DFT results

According to r2SCAN+rVV10, an isolated slab with 8 metal-atom layers built from bulk P21/c HfO2 in the (101) orientation (bare) (remark: not checked against measurements) has an absolute in-plane polar displacement of the cations with respect to the anions at mid-film of 0.021 Å and a magnitude of the out-of-plane cation off-centering relative to the anions at the slab center of 0.000 Å.
According to r2SCAN+rVV10, a freestanding anatase (I41/amd) TiO2 (112) slab with 6 cation layers (with 1 × (3 O replaced by 2 N) on each face per 29 Å² cell) (remark: not checked against measurements) has an absolute in-plane polar displacement of the cations with respect to the anions at mid-film of 0.042 Å and a magnitude of the out-of-plane cation off-centering relative to the anions at the slab center of 0.000 Å.
At the r2SCAN+rVV10 level, an unsupported (011) nanosheet comprising 8 cationic layers of orthorhombic Pbcn-ZrO2 (indexed on a 5.0 × 5.6 × 5.2 Å cell, with 2 H2O taken up on each face per 38 Å² cell) (remark: not checked against measurements; the Pbcn crystal isn't quite a minimum; it may have no barrier to the lower form; only metastable) shows an absolute in-plane polar displacement of the cations with respect to the anions at mid-film of 0.059 Å and a magnitude of the out-of-plane cation off-centering relative to the anions at the slab center of 0.000 Å.
At the r2SCAN+rVV10 level, free-standing α-Al2O3 in the corundum structure (R-3c, (01-12) slab, thickness = 3 cation layers) (indexed on a 4.8 × 4.8 × 13.0 Å cell, bare) (remark: not checked against measurements) shows an absolute in-plane polar displacement of the cations with respect to the anions at mid-film of 0.028 Å and a magnitude of the out-of-plane cation off-centering relative to the anions at the slab center of 0.025 Å.
At the r2SCAN+rVV10 level, a freestanding (101)-oriented tetragonal Hf0.5Zr0.5O2 (P42/nmc) thin film with a thickness of 5 cation layers (indexed on a 3.6 × 3.6 × 5.2 Å cell, Hf and Zr in alternate planes, with 2 H2O taken up on each face per 45 Å² cell) (remark: not checked against measurements; it may have no barrier to the lower form; only metastable) shows an absolute in-plane polar displacement of the cations with respect to the anions at mid-film of 0.021 Å and a magnitude of the out-of-plane cation off-centering relative to the anions at the slab center of 0.001 Å.
At the r2SCAN+rVV10 level, a free-standing (110) film of 5 cation layers cut from zinc blende (F-43m) AlN (indexed on a 4.4 × 4.4 × 4.4 Å cell, bare) (remark: not checked against measurements) shows an absolute in-plane polar displacement of the cations with respect to the anions at mid-film of 0.037 Å and a magnitude of the out-of-plane cation off-centering relative to the anions at the slab center of 0.000 Å.